{"formula": "CrPdO4", "sg": "Cmmm, no. 65", "xc": "DFT (r2SCAN)", "site magnetic moment (max.) [Bohr magnetons]": 1.56, "magnetization [T]": 0.00, "ferromagnetic stabilization energy relative to the lowest competing magnetic order [meV per magnetic atom]": -22}
{"formula": "K2CuC2O6", "sg": "Fdd2, no. 43", "xc": "DFT (r2SCAN)", "site magnetic moment (max.) [Bohr magnetons]": 0.66, "magnetization [T]": 0.08, "ferromagnetic stabilization energy relative to the lowest competing magnetic order [meV per magnetic atom]": 1}